Computed values

## monoclinic gallium oxide, W at the Ga position (WGa), octahedral Ga site, charge +3
r²SCAN results
on-site force constant of W (softest direction): 34.5 eV/Å²
on-site force constant of W (intermediate direction): 37.6 eV/Å²
on-site force constant of W (stiffest direction): 43.7 eV/Å²

## zinc-blende InP (F-43m), W on In's site, charge +1, 2 unpaired electrons
GGA-PBEsol results
on-site force constant of W (in any direction): 19.0 eV/Å²